crystal; symmetry; method; result
Zr4Nb3C3N5; Cm; DFT (r2SCAN); "crystallographic density D_x 6.67 g/cc; atomisation energy per atom 7.25 eV atom⁻¹; DOS at the Fermi level 0.17 per eV per atom"
Tl2CdCl4; C2/c; hybrid DFT (HSE06); computed VBM–CBM gap 4.23 eV